r2SCAN+rVV10 predicts that Ag₂MgSiTe₄ (I4̄, No. 82) has a magnetization M of 0.00 μ_B/atom.

DFT (r2SCAN) predicts that a (110)-oriented RhSiTi surface (Pnma, No. 62) has a surface energy of 2.41 J m⁻².

Boltzmann equation in r2SCAN, with Pt's mass set to 27 predicts that PtAlO4 (Cmmm) (temperature: 300, mass of: Pt, mass: 27.0) has a mean relative phonon linewidth at 300 K (BTE, r2SCAN, one element's mass changed) of 0.52 %, a coherence fraction κC/(κP + κC) at 300 K from r2SCAN BTE calculations with one element's mass modified of 0.37 %, a r2SCAN BTE 4ph share of heat-carrying phonon scattering at T = 300 K with mass substitution on one element of 3.2 % and a Λ50 at 300 K (phonon BTE, r2SCAN, mass of one element changed) of 71.5 nm.

r2SCAN+rVV10 gives a (202̄1)-oriented BiSc₂Se surface (P6̄m2, No. 187) a surface energy of 1.01 J m⁻².

DFT (r2SCAN) gives a (001)-oriented CuNdRh surface (Pnma, No. 62) a work function φ of 2.90 eV.

r2SCAN+rVV10 predicts that Br₂NbSe₂ (P1̄, No. 2) has an enthalpy of formation of -0.90 eV/atom.

r2SCAN, with independent particles gives α-Co (P6₃/mmc, No. 194) an optical constant k of the film at 193 nm of 1.42 and a film refractive index at 193 nm of 1.11.

DFT (r2SCAN) gives a (101̄0)-oriented AlKO₄Ti surface (P31c, No. 159) an ionization potential (IP) of 5.16 eV.

strained cells' levels (r2SCAN, without spin-orbit coupling) gives GaInTe₄Zn (I4̄, No. 82) a conduction-band deformation potential of 2.5 eV.

r2SCAN+rVV10 predicts that a (101)-oriented BaO₃Zr surface (Imma, No. 74) has a surface energy of 1.36 J m⁻².

DFT (r2SCAN) predicts that AlGa₂Y₆ (Pnma, No. 62) (remark: the magnetic order is undecided) has a maximum local moment m_max of 0.21 Bohr magnetons, a μ0M of 0.12 T, an abs((N_↑ − N_↓)/(N_↑ + N_↓)) at EF of 19 % and an energy advantage of parallel spin alignment over the best alternative arrangement of 3 meV per magnetic atom.

hybrid DFT (HSE06) predicts that ordered ZnTe₀.₅S₀.₅ (P4̄m2, No. 115) has a calculated lowest direct bandgap of 1.93 eV.

r2SCAN+rVV10 predicts that Na2ZnSiTe4 (I-42m) has a phonon thermal conductivity κph in the direction where it is highest, from the Boltzmann equation with r2SCAN at 300 K of 1.22 W/(m K).

DFT (r2SCAN) gives a (310)-oriented FO₇RuTa₂ surface (Cmmm, No. 65) a surface energy of 0.78 J m⁻².

Boltzmann equation in r2SCAN+rVV10, with Hg's mass set to 112.4 predicts that BeHg₃Te₄ (P4̄3m, No. 215) (temperature: 300, mass of: Hg, mass: 112.4) has a directionally averaged κL at 300 K from the r2SCAN phonon BTE with one element's mass altered of 0.95 W/(m K), a largest eigenvalue of κ_lat (r2SCAN, phonon BTE, T = 300 K, one element's mass altered) of 0.95 W/(m K), a κ_lat along the lowest-conductivity axis (T = 300 K, BTE, r²SCAN, mass of one atomic species changed) of 0.95 W/(m K), a κ_lat anisotropy ratio (max/min) at 300 K from the r2SCAN phonon BTE with mass substitution on a single element of 1.00, an isotopically pure average lattice thermal conductivity at 300 K (r2SCAN, BTE, one element's mass changed) of 0.96 W/(m K) and a mean relative phonon linewidth at 300 K (BTE, r2SCAN, one element's mass changed) of 7.08 %.

hybrid DFT (HSE06) predicts that Al₂S₃ (I4₁md, No. 109) has a calculated lowest direct bandgap of 4.23 eV, a mass per unit volume of 2.06 g/cm³ and a formation energy ΔEcp relative to the most competing phases of 18 meV atom⁻¹. In experiments on Al2S3 (P61), the band gap is 4.1 eV. In experiments on Al2S3 (wurtzite, P63mc), the density is 2.55 g/cm³.